[BLYP] NbSn5 (Pmma), Ta substituting for Nb, 1 in 4 (remark: doubtful: it includes the strain energy of another functional's geometry): ΔE_sub = 0.5 eV
[DFT-r2SCAN] CuAg3Cd2Ge2S2Te6 (P1): E_form = -0.3 eV per atom
[AM05] SnSeTe (Pnma, #62), Bi atom occupying a Sn lattice site, 1 in every 8 substituted: density of states N(E) averaged over approximately E_F ± 0.4 eV = 0.297 states/eV per atom
[DFT-r2SCAN] Ga2GeTe (I-42d), (110) surface, 4.2 Å film: CBM depth below vacuum = 3.9 eV
[DFT-PBEsol] PbFCl-type gadolinium oxychloride(100) surface, thickness t = 7.8 Å: E_vac − E_VBM = 5.9 eV
[DFT-r2SCAN] Ga2Al3P2Sb3 (Cm, #8): a = 7.180 Å, b-axis length = 4.158 Å, unit-cell parameter c = 17.22 Å, density = 4.224 g/cc, average nearest-neighbour interatomic distance = 2.484 Å, average distance from Al to its 4 nearest neighbors = 2.561 Å
[DFT-r2SCAN] Y3Cu2Al(110) surface (P4/mmm, #123), thickness t = 7.3 Å: surface formation energy = 1.2 J/m^2
[PET-OMat-S (machine-learned potential)] HfNiSi2(100) surface (P4/nmm, #129), thickness t = 11.0 Å: surface formation energy = 1.9 J/m^2